Calculated properties

DFT-PBE gives Si5C3Ge2 in R3m (at 2.5 GPa) (remark: doubtful: the k-mesh, or the interpolation on it, may be too coarse) a density of states within about 0.2 eV of the Fermi level of 0.204 states/eV per atom.
DFT-PBEsol predicts that FePd3Co3Al in P-4m2 has a density of states within about 0.2 eV of the Fermi level of 0.911 states/eV per atom, a spin polarisation near the Fermi level of -56.89 % and a largest spin moment on one atom of 2.942 μB.